Calculated properties

Rh atom occupying an W site in amorphous WN, averaged over sites; DFT-r2SCAN (remark: not checked against measurements; a learned potential made the glass; some hops differ from the host atom's; only 2 sites gave a value; sites were chosen for an easy hop of the host's atom); binding energy to a neighboring W vacancy (positive = attractive) -0.25 eV
Be atom occupying an W site in amorphous Ta40W35Si25, averaged over sites; PBEsol on r2SCAN geometries (remark: not checked against measurements; a learned potential made the glass; only 1 site gave a value; sites were chosen for an easy hop of the host's atom); binding energy to a neighboring W vacancy (positive = attractive) 0.43 eV; barrier to jump into a neighbouring W vacancy 2.16 eV; Q − Q_self for the vacancy hop, with W as the self-diffusing atom (barrier difference less binding) -1.00 eV
Ag atom occupying an W site in amorphous Ru46W28N26, averaged over sites; PBEsol on r2SCAN geometries (remark: not checked against measurements; a learned potential made the glass; only 2 sites gave a value; sites were chosen for an easy hop of the host's atom); binding energy to a neighboring W vacancy (positive = attractive) -0.17 eV
Sb atom occupying an W site in amorphous W64B20N16, averaged over sites; RPBE on r2SCAN geometries (remark: not checked against measurements; a learned potential made the glass; some hops don't start from their lowest state; some hops differ from the host atom's; only 2 sites gave a value; sites were chosen for an easy hop of the host's atom); binding energy to a neighboring W vacancy (positive = attractive) 0.97 eV
Ag atom occupying an W site in amorphous Ni55W45, averaged over sites; RPBE on r2SCAN geometries (remark: not checked against measurements; a learned potential made the glass; only 1 site gave a value; sites were chosen for an easy hop of the host's atom); binding energy to a neighboring W vacancy (positive = attractive) 0.32 eV; barrier to jump into a neighbouring W vacancy 0.24 eV
La atom occupying an W site in amorphous W36Si14N50, averaged over sites; DFT-r2SCAN (remark: not checked against measurements; a learned potential made the glass; only 1 site gave a value; sites were chosen for an easy hop of the host's atom); binding energy to a neighboring W vacancy (positive = attractive) 1.49 eV; barrier to jump into a neighbouring W vacancy 0.63 eV
B atom occupying an W site in amorphous WSi2, averaged over sites; RPBE on r2SCAN geometries (remark: not checked against measurements; a learned potential made the glass; some hops differ from the host atom's; only 1 site gave a value; sites were chosen for an easy hop of the host's atom); binding energy to a neighboring W vacancy (positive = attractive) 0.33 eV; Q − Q_self for the vacancy hop, with W as the self-diffusing atom (barrier difference less binding) -0.81 eV
Si atom occupying an W site in amorphous WN, averaged over sites; RPBE on r2SCAN geometries (remark: not checked against measurements; a learned potential made the glass; only 1 site gave a value; sites were chosen for an easy hop of the host's atom); binding energy to a neighboring W vacancy (positive = attractive) -0.36 eV
Y atom occupying an W site in amorphous W50Si20N30, averaged over sites; RPBE on r2SCAN geometries (remark: not checked against measurements; a learned potential made the glass; the glass settled further at some sites; some hops differ from the host atom's; sites were chosen for an easy hop of the host's atom); binding energy to a neighboring W vacancy (positive = attractive) 1.37 eV
P on W's site in amorphous Ru46W28N26, mean over sites; RPBE on r2SCAN geometries (remark: not checked against measurements; a learned potential made the glass; some hops differ from the host atom's; only 1 site gave a value; sites were chosen for an easy hop of the host's atom); binding energy to a neighboring W vacancy (positive = attractive) 1.03 eV; Q − Q_self for the vacancy hop, with W as the self-diffusing atom (barrier difference less binding) 0.17 eV